| compound | symmetry | system | method | remark | result |
|---|---|---|---|---|---|
| Sn3N4 | No. 159 | Al_Sn (site 1 of 2), on 1 of 12 sublattice sites | DFT (r2SCAN) | doubtful | M_tot per cell 0.499 μB; maximum site-projected spin moment 0.129 μB |
| PbSi3O8 | C2 | neutral F interstitial, 24-atom cell | mBJ | - | M_tot per cell 1 μB; maximum site-projected spin moment 0.683 μB |
| HfSSe | No. 164 | neutral V_S, 24-atom simulation cell | PBE0 | doubtful | M_tot per cell 0.000 μB |
| Al2InScO6 | No. 146 | W_Sc, on 1 of 4 sublattice sites | AM05 | - | M_tot per cell 2.926 μB; maximum site-projected spin moment 1.301 μB |
| GeSi2N4 | No. 6 | S_N (site 5 of 8), on 1 of 16 sublattice sites | DFT-LDA | doubtful: the moment doesn't fit the electron count, so bands are partly filled on this k-mesh | M_tot per cell 0.578 μB; maximum site-projected spin moment 0.133 μB |
| AlGa5N6 | No. 157 | C_N (site 1 of 3), 16.7% C doping | AM05 | doubtful | M_tot per cell 0.001 μB; maximum site-projected spin moment 0.000 μB |
| 2H-SiC | No. 186 | P_Si, 4.17% P doping | DFT-LDA | doubtful | M_tot per cell 0.016 μB; maximum site-projected spin moment 0.001 μB |
| MoSeTe | No. 156 | neutral V_Se (site 1 of 4), 36-atom simulation cell | r²SCANh | doubtful | M_tot per cell 0.500 μB; maximum site-projected spin moment 0.170 μB |
| rutile GeO2 | - | Ag_Ge, on 1 of 8 sublattice sites | DFT (r2SCAN) | doubtful | M_tot per cell 0.500 μB; maximum site-projected spin moment 0.203 μB |
| columbite-type SnO2 | - | neutral V_Sn, 48-atom simulation cell | BLYP | - | M_tot per cell 4 μB; maximum site-projected spin moment 0.719 μB |
| MoW3S4Te4 | No. 156 | neutral S_W (site 2 of 3), 36-atom simulation cell | DFT (r2SCAN) | doubtful | M_tot per cell 0.478 μB; maximum site-projected spin moment 0.132 μB |
| cubic ZnS | - | N_S, 25% N doping | PBE+D3 | doubtful | M_tot per cell 0.036 μB; maximum site-projected spin moment 0.007 μB |
| Ti2LaNaO6 | No. 121 | Ca_Na, on 1 of 4 sublattice sites | DFT (PBEsol) | doubtful: two programs disagree under PBEsol | M_tot per cell 0.331 μB |
| willemite-II Si3N4 | - | C_N, on 1 of 16 sublattice sites | revPBE+D3(BJ) | - | M_tot per cell 1 μB; maximum site-projected spin moment 0.377 μB |
| Cd3S2Se | No. 8 | neutral V_Cd (site 5 of 6), 36-atom simulation cell | WC | doubtful: the moment doesn't fit the electron count, so bands are partly filled on this k-mesh | M_tot per cell 0.989 μB; maximum site-projected spin moment 0.231 μB |
| Ti3SrBa2O9 | No. 6 | N_O (site 1 of 9), 11.1% N doping | SCAN | - | M_tot per cell 1 μB; maximum site-projected spin moment 0.573 μB |
| SnSi3C4 | No. 215 | Ga_Si, on 1 of 12 sublattice sites | DFT (PBEsol) | doubtful | M_tot per cell 0.361 μB; maximum site-projected spin moment 0.025 μB |
| CuAu-type GaInP2 | - | neutral Ga_P, 32-atom simulation cell | DFT (PBE) | doubtful | M_tot per cell 0.210 μB; maximum site-projected spin moment 0.031 μB |
| SnHfS4 | No. 164 | N_S (next to 3 Hf), on 1 of 16 sublattice sites | optB88-vdW | doubtful | M_tot per cell 0.430 μB; maximum site-projected spin moment 0.141 μB |
| GaIn3S6 | No. 146 | neutral In_i, 30-atom simulation cell | DFT (PBEsol) | doubtful | M_tot per cell 0.025 μB; maximum site-projected spin moment 0.002 μB |
| ZnO | No. 186 | Cu_Zn (site 1 of 2), 6.25% Cu doping | LDA+U | - | M_tot per cell 1 μB; maximum site-projected spin moment 0.533 μB |
| cubic CaRbF3 | - | neutral V_F, 40-atom simulation cell | DFT (r2SCAN) | - | M_tot per cell 1 μB; maximum site-projected spin moment 0.029 μB |
| Mg3CdF8 | No. 12 | O_F (site 3 of 3), 6.25% O doping | DFT (PBE) | - | M_tot per cell 1 μB; maximum site-projected spin moment 0.888 μB |
| AlGa4InP6 | No. 156 | Ti_Ga (site 1 of 4), on 1 of 12 sublattice sites | PBE0 | - | M_tot per cell 1 μB; maximum site-projected spin moment 0.869 μB |
| Sn3GeO8 | No. 71 | Ga_Sn (site 2 of 2), on 1 of 6 sublattice sites | DFT (PBE) | doubtful | M_tot per cell 0.167 μB; maximum site-projected spin moment 0.022 μB |
| ZrSe2 | No. 14 | Ta_Zr, 12.5% Ta doping | DFT (PBEsol) | doubtful: the moment doesn't fit the electron count, so bands are partly filled on this k-mesh | M_tot per cell 0.538 μB; maximum site-projected spin moment 0.222 μB |
| CrWSe4 | No. 187 | Bi_Se (next to 3 W), on 1 of 16 sublattice sites | DFT (PBE) | doubtful: the moment doesn't fit the electron count, so bands are partly filled on this k-mesh | M_tot per cell 0.694 μB; maximum site-projected spin moment 0.180 μB |
| WSTe | - | Sb_Te in a sheet, 14.3% Sb doping | hybrid DFT (HSE06) | doubtful | M_tot per cell 0.500 μB; maximum site-projected spin moment 0.090 μB |
| monoclinic CsH2PO4 | No. 11 | Ge_P, on 1 of 4 sublattice sites | DFT (r2SCAN) | - | M_tot per cell 1 μB; maximum site-projected spin moment 0.338 μB |
| NbTaAl2O8 | No. 30 | neutral V_Al (site 2 of 2), 48-atom simulation cell | DFT (PBE) | - | M_tot per cell 3 μB; maximum site-projected spin moment 0.323 μB |
| rutile CrO2 | No. 136 | Sc_Cr, on 1 of 8 sublattice sites | hybrid DFT (HSE06) | - | M_tot per cell 13 μB; maximum site-projected spin moment 2.376 μB |
| w-AlN | - | neutral V_N, 36-atom supercell at -0.5% (0001) epitaxial strain | PBEsol+D3 | - | M_tot per cell 0.998 μB; maximum site-projected spin moment 0.236 μB |